Calculated properties

According to SevenNet-l3i5 (machine-learned potential), a neutral F vacancy defect (Vac(F)) in SrCuF₄ in I4/mcm, no. 140 (24-atom cell, from the pure elements) has a formation enthalpy of 3.5 eV.

According to DFT-LDA, a (110) surface slab of CuGeP₂ (about 8 Å thick (on the ordered crystal's own axes)) has a mean density of states in a window of roughly ±0.2 eV centred on EF of 0.318 states/eV per atom.

At the rVV10 level, RhPoBr in C2/m, no. 12 (remark: without LO-TO splitting) shows a highest phonon wavenumber at q = 0 (without LO–TO splitting) of 198 cm-1.

At the SevenNet-l3i5 (machine-learned potential) level, Y₂NiSi₂ in C2/m, no. 12 shows a bulk modulus K of 98 GPa.

At the r²SCAN+rVV10+SOC level, Nb₃SiN in Cmcm, no. 63 shows a mean density of states in a window of roughly ±0.2 eV centred on EF of 0.392 states/eV per atom.

According to hybrid DFT (HSE06), the (100) surface of Al6P5Sb in C2 (11.8 Å film) has a CBM depth below vacuum of 4.2 eV.

According to DFT (r2SCAN), the CsBr₂(110) surface in I4/mmm, no. 139 (6.9 Å film) has a CBM depth below vacuum of 3.5 eV.

According to DFT (PBEsol), a neutral Y vacancy defect (Vac(Y)) in Y₃NiZn₂Al₃ in P6̄2m, no. 189 (27-atom cell) has a mean density of states in a window of roughly ±0.4 eV centred on EF of 0.699 states/eV per atom.

According to DFT (r2SCAN), an As-on-S substitution (As(S)) in Ag₂Al₂STe₃ in C2, no. 5 (1 in 4) has a net μ_spin per cell of 1 μB and a largest atomic spin magnetic moment of 0.236 μB.

According to GW (G₀W₀@r²SCAN), neutral W on the Mo site (W(Mo)) (site 1 of 2) in WMoS₂Te₂ in Pm, no. 6 (24-atom cell) has a calculated maximum bandgap in the neighbourhood of the Fermi energy of 1.022 eV and a calculated energy separation between the highest filled and lowest empty states of 1.022 eV.

According to DFT (PBEsol), an Y-on-Sc substitution (Y(Sc)) (11-fold site) in Sc₆WSb₂ in P31m, no. 157 (1 in 18) has a substitution energy E_sub of -0.2 eV.

At the vdW-DF2 level, H substituting for N in antiperovskite Mn4N in Pm-3m (1 in 7) shows a mean density of states in a window of roughly ±0.4 eV centred on EF of 1.545 states/eV per atom, a spin polarisation in the vicinity of the Fermi level of 18.83 %, a net μ_spin per cell of 74.99 μB and a largest atomic spin magnetic moment of 3.334 μB.

According to DFT (r2SCAN), Sn₂Ge₂STe₃ in R3m, no. 160 has a unit cell dimension a of 4.233 angstrom and a c of 44.39 angstrom.

According to hybrid DFT (HSE06), tricalcium dinitride in C2/m, no. 12 (remark: doubtful: it includes the strain energy of another functional's geometry) has a formation energy from the elements of -0.7 eV per atom. When Ca3N2 (Ia-3) is measured, the formation enthalpy is -436 kJ/mol (298 K).

At the LDA+U level, the Co₄InO₈(001) surface in F4̄3m, no. 216 (4.1 Å film) shows a mean density of states in a window of roughly ±0.2 eV centred on EF of 0.425 states/eV per atom, a spin polarisation in the vicinity of the Fermi level of 99.56 % and a largest atomic spin magnetic moment of 1.610 μB.

At the r²SCAN+rVV10 level, a neutral Cu-on-Pt antisite in Pt2NiCu5 in Pbam (32-atom cell, from the pure elements) shows a formation enthalpy of 0.5 eV.